Calculated properties

* MnTiVSe2S2 (space group Cm, monoclinic), (001) surface plane, top layer Se, then V, from the bulk band edges: r²SCAN ionization energy 5.53 eV